initially bare Ni(100), after adsorbing 4.2 S per nm², reaction S(g) → S(surface), 0.96 nm² cell by r2SCAN+rVV10 (remark: this method missed its lab check) -> mean energy change of the reaction on going from zero to this coverage -6.19 eV
Cl/Pt(111) with 11.2 Cl atoms nm⁻² adsorbed on the originally clean surface, reaction 1/2 Cl2(g) → Cl(surface), 0.80 nm² slab cell by r2SCAN+rVV10 (remark: this method missed its lab check; a rebuilt layer, which a real surface needn't reach; r2SCAN+rVV10's magnetism here may be an artefact) -> mean energy change of the reaction on going from zero to this coverage -1.31 eV, average reaction energy from 7.5 per nm² to this coverage -0.92 eV
H/Cu(100) with 15.8 H atoms nm⁻² adsorbed on the originally clean surface, reaction H(g) → H(surface), 1.01 nm² slab cell by r2SCAN+rVV10 (remark: this method missed its lab check; a rebuilt layer, which a real surface needn't reach) -> mean energy change of the reaction on going from zero to this coverage -2.51 eV
Cl-substituted β-Si$_3$N$_4$(0001) (rearranged, initially clean, 2.0 N replaced per nm², 3 Cl per replaced N), reaction N(surface) + 3/2 Cl2(g) → 3 Cl(surface) + 1/2 N2(g), 1.50 nm² slab cell by r2SCAN+rVV10 (remark: not checked against measurements; a rebuilt layer, which a real surface needn't reach; its edge-sharing tetrahedra may be unusually reactive) -> mean energy change of the reaction on going from zero to this coverage -9.49 eV
O/W(110) with 3.5 O atoms nm⁻² adsorbed on the originally clean surface, reaction H2O(g) → O(surface) + H2(g), 0.85 nm² slab cell by RPBE//r2SCAN+rVV10 (remark: r2SCAN+rVV10 missed its lab check) -> mean energy change of the reaction on going from zero to this coverage -1.52 eV
Cl-substituted β-Ga$_2$O$_3$(010) (rearranged, initially clean, 0.7 O replaced per nm², 2 Cl per replaced O), reaction O(surface) + 2 HCl(g) → 2 Cl(surface) + H2O(g), 1.37 nm² slab cell by rev-vdW-DF2//r2SCAN+rVV10 (remark: not checked against measurements; a rebuilt layer, which a real surface needn't reach) -> mean energy change of the reaction on going from zero to this coverage -2.58 eV
hydroxylated m-ZrO$_2$ ($\bar{1}$11) surface, bridging OH density 4.5 nm⁻², following replacement of 3.0 OH nm⁻² by Br, reaction OH(surface) + HBr(g) → Br(surface) + H2O(g), 1.33 nm² slab cell by rev-vdW-DF2//r2SCAN+rVV10 (remark: not checked against measurements) -> mean energy change of the reaction on going from zero to this coverage -0.48 eV, average reaction energy from 1.5 per nm² to this coverage -0.32 eV
α-quartz SiO$_2$(0001) with 9.7 nm⁻² geminal silanols, after F substitution of 6.3 nm⁻² OH, reaction OH(surface) + 1/2 F2(g) → F(surface) + 1/2 O2(g) + 1/2 H2(g), 1.44 nm² slab cell by RPBE//r2SCAN+rVV10 (remark: not checked against measurements) -> mean energy change of the reaction on going from zero to this coverage -0.64 eV
initially bare Pd(110), after adsorbing 4.7 Cl per nm², reaction HCl(g) → Cl(surface) + 1/2 H2(g), 0.86 nm² cell by r2SCAN+rVV10 (remark: this method missed its lab check; its electronic state is in doubt; r2SCAN+rVV10's magnetism here may be an artefact) -> mean energy change of the reaction on going from zero to this coverage -1.18 eV
initially bare Ru(0001), after adsorbing 5.3 F per nm², reaction F(g) → F(surface), 0.76 nm² cell by r2SCAN+rVV10 (remark: this method missed its lab check) -> mean energy change of the reaction on going from zero to this coverage -4.19 eV
initially clean Si(100)-p(2×2) with buckled dimers after adsorption of 1.7 Cl atoms per nm², reaction Cl(g) → Cl(surface), 1.18 nm² slab cell by r2SCAN+rVV10 (remark: this method missed its lab check on metals) -> mean energy change of the reaction on going from zero to this coverage -4.14 eV
structure obtained from a monolayer of MoS$_2$ by exchanging 2.9 S/nm² for 2 O apiece, reaction S(surface) + O2(g) → 2 O(surface) + 1/2 S2(g), 1.40 nm² slab cell by RPBE//r2SCAN+rVV10 (remark: not checked against measurements; a rebuilt layer, which a real surface needn't reach; this coverage is unstable against its neighbours, or a lower structure was missed) -> mean energy change of the reaction on going from zero to this coverage -0.94 eV
initially bare Si0.5Ge0.5(100), with buckled dimers (p(2×2)), after adsorbing 3.3 Br per nm², reaction Br(g) → Br(surface), 1.23 nm² slab cell by r2SCAN+rVV10 (remark: this method missed its lab check on metals; one random arrangement of the alloy) -> mean energy change of the reaction on going from zero to this coverage -3.43 eV
restructured surface of fluorine-containing amorphous HfO$_2$ following uptake of 0.8 HF per nm², reaction HF(g) → HF(surface, split or whole), 1.20 nm² slab cell by rev-vdW-DF2//r2SCAN+rVV10 (remark: not checked against measurements; one patch of a glass that a learned potential made) -> mean energy change of the reaction on going from zero to this coverage -1.10 eV
N/Mo(100) with 15.2 N atoms nm⁻² adsorbed on the originally clean surface, reaction NH3(g) → N(surface) + 3/2 H2(g), 0.79 nm² slab cell by rev-vdW-DF2//r2SCAN+rVV10 (remark: r2SCAN+rVV10 missed its lab check; a rebuilt layer, which a real surface needn't reach; r2SCAN+rVV10's magnetism here may be an artefact) -> mean energy change of the reaction on going from zero to this coverage -0.66 eV
Cl/Ir(111) with 5.2 Cl atoms nm⁻² adsorbed on the originally clean surface, reaction Cl(g) → Cl(surface), 0.76 nm² slab cell by r2SCAN+rVV10 (remark: this method missed its lab check) -> mean energy change of the reaction on going from zero to this coverage -3.27 eV
initially bare Al(110), after adsorbing 4.4 I per nm², reaction HI(g) → I(surface) + 1/2 H2(g), 0.90 nm² cell by rev-vdW-DF2//r2SCAN+rVV10 (remark: r2SCAN+rVV10 missed its lab check) -> mean energy change of the reaction on going from zero to this coverage -1.60 eV
initially bare NiSi(010) surface (Pnma, shortest axis b) at an adsorbed H coverage of 10.6 nm⁻², reaction H(g) → H(surface), 1.13 nm² slab cell by r2SCAN+rVV10 (remark: not checked against measurements; a rebuilt layer, which a real surface needn't reach; the starting surface has a lower form) -> mean energy change of the reaction on going from zero to this coverage -2.79 eV
rearranged form of amorphous InGaZnO4 with OH, after replacing 6.9 OH per nm² by Br, reaction OH(surface) + 1/2 Br2(g) → Br(surface) + 1/2 O2(g) + 1/2 H2(g), 1.16 nm² cell by rev-vdW-DF2//r2SCAN+rVV10 (remark: not checked against measurements; a rebuilt layer, which a real surface needn't reach; one patch of a glass that a learned potential made) -> mean energy change of the reaction on going from zero to this coverage 1.47 eV
hydroxylated anatase TiO2(001), with 4.7 terminal OH per nm², after replacing 0.8 OH per nm² by F, reaction OH(surface) + HF(g) → F(surface) + H2O(g), 1.28 nm² cell by r2SCAN+rVV10 (remark: not checked against measurements) -> mean energy change of the reaction on going from zero to this coverage -0.47 eV
AlN(10-10), with one OH on each top Al and one H on each top N, after replacing 6.5 OH per nm² by Cl, reaction OH(surface) + 1/2 Cl2(g) → Cl(surface) + 1/2 O2(g) + 1/2 H2(g), 0.93 nm² slab cell by rev-vdW-DF2//r2SCAN+rVV10 (remark: not checked against measurements; the starting surface has a lower form) -> mean energy change of the reaction on going from zero to this coverage 1.54 eV
initially bare RuAl(110), after adsorbing 8.0 H per nm², reaction 1/2 H2(g) → H(surface), 1.00 nm² cell by rev-vdW-DF2//r2SCAN+rVV10 (remark: r2SCAN+rVV10 missed its lab check; r2SCAN+rVV10's magnetism here may be an artefact) -> mean energy change of the reaction on going from zero to this coverage -0.71 eV, average reaction energy from 4.0 per nm² to this coverage -0.74 eV
H/InP(110) with 2.7 H atoms nm⁻² adsorbed on the originally clean surface, reaction 1/2 H2(g) → H(surface), 1.47 nm² slab cell by HSE06//r2SCAN+rVV10 (remark: r2SCAN+rVV10 missed its lab check on metals) -> mean energy change of the reaction on going from zero to this coverage -0.17 eV, average reaction energy from 1.4 per nm² to this coverage -0.18 eV
hydroxylated bixbyite In$_2$O$_3$ (111) surface, bridging OH density 3.4 nm⁻², following replacement of 0.6 OH nm⁻² by F, reaction OH(surface) + HF(g) → F(surface) + H2O(g), 1.78 nm² slab cell by RPBE//r2SCAN+rVV10 (remark: not checked against measurements) -> mean energy change of the reaction on going from zero to this coverage -0.49 eV